DFT results

- low quartz (SiO2), sulfur–nitrogen complex (S_O–N_O), charge 0, spin 1/2, about C1 symmetry, nucleus: S with 2 Si at 2.09 Å, part of the defect, 2.78 Å from the atom with the most spin: r2SCAN on HSE06 geometries quadrupole coupling constant (QCC) eQV_zz/h for sulfur-33 -15.6 MHz, net spin within the atom's Voronoi cell 0.177 electrons
- zinc-blende GaAs, sulfur–nitrogen complex (S_As–N_As), charge 0, spin 1/2, about Cs symmetry, nucleus: S with 4 Ga at 2.42 to 2.72 Å, part of the defect, 2.72 Å from the atom with the most spin: PBEsol on HSE06 geometries (remark: this charge is never the stable one; probably depends on the cell's size) quadrupole coupling constant (QCC) eQV_zz/h for sulfur-33 6.73 MHz, net spin within the atom's Voronoi cell 0.042 electrons
- monoclinic HfO2 in P21/c, S on O's site next to a vacancy of O, charge -1, spin 1/2, on the O site with 3 Hf at a mean 2.08 Å and the O site with 3 Hf at a mean 2.08 Å, about C1 symmetry, nucleus: S with 4 Hf at 2.37 to 3.03 Å and 1 O at 2.72 Å, part of the defect, 2.37 Å from the atom with the most spin: PBEsol on HSE06 geometries (remark: this charge is never the stable one) quadrupole coupling constant (QCC) eQV_zz/h for sulfur-33 -6.31 MHz, net spin within the atom's Voronoi cell 0.039 electrons